{"compound": "C4MnNSe5", "space_group": "C2/c, #15", "method": "rVV10", "calculated smallest direct gap [eV]": 1.041}
{"compound": "HfSnS2Te2", "space_group": "P-3m1, #164", "method": "rev-vdW-DF2", "V/N [Å³ per atom]": 26.1}
{"compound": "Sr5Ag", "space_group": "P4/mmm, #123", "system": "under biaxial strain of +1% in the (100) plane", "method": "r2SCAN+SOC", "density of states within about 0.2 eV of the Fermi energy [states/eV per atom]": 1.100}
{"compound": "CsBiS2", "space_group": "R3m", "system": "on the lattice of CsBiSe2", "observed": "unstrained CsBiS2 (β, CsSbS2 type, P21/c): band gap = 1.43 eV", "method": "GW (G0W0 from r2SCAN)", "calculated smallest direct gap [eV]": 2.427}
{"compound": "Mo3Ru3AgAl", "space_group": "Pmm2, #25", "system": "+4.5% [010]/[001] shear strain", "method": "MACE-MPA-0 (machine-learned potential)", "strain energy per atom [meV/atom]": 3.773, "shear stress σs [GPa]": 1.836}
{"compound": "Pb3MgS4", "space_group": "P4/mmm", "system": "+1% biaxial strain in the (001) plane", "method": "SCAN", "V/N [Å³ per atom]": 25.1}
{"compound": "kotulskite (palladium monotelluride)", "system": "+1.5% [1-100]/[0001] shear strain", "method": "optB88-vdW", "density of states within about 0.2 eV of the Fermi energy [states/eV per atom]": 0.524, "average Fermi velocity [10⁵ m/s]": 5.585, "strain energy per atom [meV/atom]": 0.307, "shear stress σs [GPa]": 0.308}
{"compound": "TiIrCoAl", "space_group": "F-43m, #216", "method": "MACE-MPA-0 (machine-learned potential)", "V/N [Å³ per atom]": 13.7}